PBEsol gives H at the (21-31) twin boundary in hcp Ru (one solute atom per 0.93 nm²) (remark: only its sign in r2SCAN was checked against measurements) a Rice-Wang change in cleavage work per impurity atom (negative when embrittling), impurity left in place on cleavage of -0.47 eV.

r2SCAN + a Boltzmann size-effect model predicts that Al5Mo intermetallic (R-3c, No. 167) ((10-10)-oriented single crystal, current in the (10-10) plane at 90° to [-12-10], completely diffuse boundary scattering at the surfaces) (remark: not checked against measurements; its bulk resistivity comes from a calculation that missed its lab check) has a thin-film resistivity at 295 K and 5 nm thickness of 41.2 μΩ cm, a thin-film resistivity at 295 K and 10 nm thickness of 30.4 μΩ cm and a thin-film resistivity at 295 K and 20 nm thickness of 24.6 μΩ cm.

a collision-limit estimate on r2SCAN-D4//PBE0-D3(BJ) gives the gas-phase reaction GeMe3Cl → GeMe3 + Cl (remark: not checked against measurements) an upper bound on log10(k∞/s⁻¹) at 200 °C of -30.6, an upper bound on log10(k∞/s⁻¹) at 300 °C of -22.3 and an upper bound on log10(k∞/s⁻¹) at 400 °C of -16.5.

B2GP-PLYP-D3(BJ)//ωB97X-D3(BJ) gives gaseous [CuI]2 (name: copper monoiodide dimer) (remark: not checked against measurements; probably a little low, as the bonds to iodine come out too short) a vertical EA of 0.60 eV and a vertical detachment energy of the rearranged anion of 2.23 eV.

CCSD(T)//PBE0-D3(BJ) predicts that the gas-phase reaction ZrCp2Cl2 + H2O → ZrCpCl2(OH) + CpH (remark: not checked against measurements; the barrier from the reactants' complex may be much higher) has a ΔH‡ (298 K), one step, relative to separated reactants of 102.3 kJ/mol.

r²SCAN gives a Ga atom (bonded to 4 O; to 5 O without the defect; 2.86 Å from the defect) at an O vacancy holding two H (charge 0; as two H on metals; the missing O was bonded to 1 Ga and 3 Zn; nearest metals Zn at 1.7 Å, Zn at 1.9 Å, Zn at 2.5 Å, Ga at 3.1 Å and In at 3.4 Å) in InGaZnO4 (amorphous) (remark: not checked against measurements; a learned potential made the glass; with the core hole its sign may differ) a ΔEB(Ga 1s, initial state) with respect to the pristine-film Ga average of -0.03 eV and an initial-state Ga 1s core-level binding energy shift relative to the same atom in the defect-free structure of -0.12 eV.

ωB97M-V//ωB97X-D3(BJ) predicts that gas-phase abstraction from Ti(CH3)Cl3 by atomic hydrogen to form Ti(CH3)Cl2 and HCl (remark: this method missed its lab check on transition metals' reaction enthalpies) has a heat of reaction ΔH at 298 K of -42.8 kJ/mol, a free enthalpy of reaction ΔrG at 100 °C and 1 bar of -65.3 kJ/mol, a free enthalpy of reaction ΔrG at 200 °C and 1 bar of -70.5 kJ/mol, a free enthalpy of reaction ΔrG at 300 °C and 1 bar of -75.2 kJ/mol and a free enthalpy of reaction ΔrG at 400 °C and 1 bar of -79.6 kJ/mol.

HSE06-D3(BJ)//r2SCAN+rVV10 gives the ligand transfer F* + NbCl5 → Cl* + NbFCl4, which hands Cl to a top Hf atom (originally bonded to 5 F and 1 O) on amorphous HfO2 with 6.7 F per nm² (1.19 nm² cell) (remark: not checked against measurements; one patch of a glass that a learned potential made; the surface is metastable, as it has a lower form) an adsorption energy E_ads prior to reaction, with negative values for exothermic adsorption of -1.79 eV and an energy of the adsorbed products relative to the separated reactants, before desorption of -1.01 eV.

PBE0-D3(BJ)//ωB97X-D3(BJ) gives the gas-phase dissociative ionization e⁻ + GaFI2 → GaI2⁺ + F + 2 e⁻ (remark: not checked against measurements) a thermochemical threshold Eth(0 K) of 12.29 eV.

rev-vdW-DF2 on r2SCAN+rVV10 geometries predicts that one H2O molecule on free-standing monolayer 1H-WSe2 with two Se vacancies, one in each face and as close as they can be (remark: r2SCAN+rVV10 missed its lab check on the few such cases measured; the molecule can also react with the sheet) has an E(physisorbed system) − E(clean surface) − E(free adsorbate) of -0.249 eV.

r2SCAN+rVV10 predicts that the reaction Ru(tmm)(CO)3 → Ru(tmm)(CO)2* + CO (Ru(tmm)(CO)3 = tricarbonyl(trimethylenemethane)ruthenium) on model SiOCH: methylated a-SiO2, 2.8 Si-CH3 nm⁻², 1.4 OH nm⁻² (slab cell with a surface area of 1.45 nm²) (remark: this method missed its lab check on barriers; one patch of a glass that a learned potential made; the slab may have a lower form) has an activation barrier from the adsorbed state of 1.82 eV and a saddle-point energy relative to the isolated reactants of 1.20 eV.

rev-vdW-DF2//r2SCAN+rVV10 gives the etch step (*Si)(*SiH)2SiH + F2(g) → (*SiH)2SiHF + *SiF (F2 breaking the Si-Si back bond) on H/Si(110) at a coverage of one H on every top-layer Si atom (1.25 nm² slab model) (remark: not checked against measurements) a ΔE (separated reactants → product) of -6.85 eV.